LAK on r²SCAN geometries gives an O atom (neighbours Ga at 1.88 Å (which has 4 O), Zn at 2.04 Å (4 O), In at 2.11 Å (5 O), Zn at 2.37 Å (4 O); 2.05 Å from the defect) at an O vacancy (charge +2; the missing O was bonded to 2 In and 2 Zn; nearest metals Zn at 2.1 Å, In at 2.3 Å, In at 2.4 Å, Zn at 2.6 Å and Ga at 3.2 Å) in amorphous form of InGaZnO<sub>4</sub> (remark: such values missed their lab check; a learned potential made the glass; the sign means little, as η is near 1) a ¹⁷O quadrupole coupling constant (C_Q) of 3.26 MHz and an EFG asymmetry parameter η of 0.91.
r²SCAN on r²SCAN+rVV10 geometries gives the reaction Si-H + HCl → Si-Cl + H2 of one molecule with one Si-H bond in hydrogenated amorphous SiCN with 39 atomic percent hydrogen (simulated as Si<sub>36</sub>N<sub>22</sub>C<sub>28</sub>H<sub>54</sub>) (for a single site chosen for its low-energy transition state, bond length 1.5 Å, the Si under attack bound to 1 H, 2 N and 1 C and the departing H to 1 Si) (remark: the same calculation in r2SCAN+rVV10 missed its lab check on reaction energies; the glass is a bond-switching model) an overall reaction energy from the separated molecule and glass to the reacted glass and gaseous by-product (negative if exothermic) of -0.65 eV.
ωB97M-V//ωB97X-D3(BJ) predicts that the gas-phase dissociation TaF5(py)⁻ → TaF5⁻ + pyridine (py: pyridine) (remark: not checked against measurements) has a 0 K dissociation energy of 1.55 eV.
optB88-vdW//rev-vdW-DF2 predicts that the dissociation of adsorbed CH<sub>3</sub>OH into adsorbed CH<sub>3</sub>O and H on Mo(110) with 1.7 preadsorbed ethylbenzene molecules per nm² (1.75 nm² cell, PhEt: ethylbenzene) (remark: not checked against measurements; the search may have missed a lower arrangement of the layer) has a ΔE of reaction with adsorbates at infinite separation of -1.60 eV.